First-principles data

## Y₂GeI₂ (R-3m), temperature: 900, carriers: electrons, doping: 19
DFT (r2SCAN) results
ratio of the best axis's peak power factor with electrons at 900 K by AMSET to the worst axis's at that doping: 165.1
peak figure of merit with electrons at 900 K for an assumed lattice: 1.38
electrons' deformation potential: 2.0 eV
electronic permittivity, as AMSET was given it: 10.1

## AgCuB2Se4 (I-4), temperature: 900, carriers: electrons, doping: 19
DFT (r2SCAN) results
ratio of the best axis's peak power factor with electrons at 900 K by AMSET to the worst axis's at that doping: 1.1
peak figure of merit with electrons at 900 K for an assumed lattice: 1.49
electrons' deformation potential: 3.6 eV
electronic permittivity, as AMSET was given it: 8.5
static permittivity, as AMSET was given it: 10.2
polar phonon's effective energy: 32 meV

## mercuric sulfide (Pnma), temperature: 900, carriers: electrons, doping: 19
DFT (r2SCAN) results
ratio of the best axis's peak power factor with electrons at 900 K by AMSET to the worst axis's at that doping: 12.1
peak figure of merit with electrons at 900 K for an assumed lattice: 0.70
electrons' deformation potential: 2.9 eV
electronic permittivity, as AMSET was given it: 7.0